Simulation summary

formula & system & functional & isotropic ¹³C hyperfine coupling constant [MHz] & dipolar ¹³C hyperfine coupling constant T (A∥ = a_iso + 2T) [MHz] & net unpaired spin inside the atomic Voronoi polyhedron [electrons] & s-projected spin magnetization within the atom's PAW sphere [electrons] & PAW-sphere p spin population of the atom [electrons] \\
\hline
zinc-blende silicon carbide & C_i defect, 3C polytype, charge +1, spin 1/2, about D2 symmetry, nucleus: C with 1 C at 1.31 Å and 2 Si at 1.83 Å, part of the defect and with the most spin, mean of 2 alike & hybrid DFT (HSE06) & 17.8 & 39.5 & 0.351 & 0.009 & 0.186 \\